We ran rev-vdW-DF2//r2SCAN+rVV10 on an inhibitor layer of benzaldehyde (bound by benzaldehyde → C7H5O* + ½ H2) on clean Cu(111) surface (1.48 nm² supercell) (remark: r2SCAN+rVV10 missed its lab check on layers' densities and losses; this layer may not form) and found that its reaction energy per added molecule (from 0 to 0.7 per nm²) is 0.10 eV, its reaction energy per added molecule (from 0.7 to 1.3 per nm²) is 0.01 eV, its reaction energy per added molecule (from 1.3 to 2 per nm²) is -0.08 eV, its reaction energy per added molecule (from 2 to 2.7 per nm²) is -0.19 eV, its reaction energy per added molecule (from 2.7 to 3.4 per nm²) is -0.30 eV and its reaction energy per added molecule (from 3.4 to 4 per nm²) is -0.43 eV.